When the elementary step N<sub>2</sub>H<sub>4</sub>* → 2 NH<sub>2</sub>* on an Ru(10-15) slab with 1.8 EtCp/nm² precoverage (cell cross-section 1.69 nm^2) is calculated with optB88-vdW//rev-vdW-DF2 (remark: the same calculation in rev-vdW-DF2 missed its lab check on clean surfaces' barriers; any barrier to entering the layer is left out), the saddle-point energy with respect to the gaseous reactant is -1.27 eV.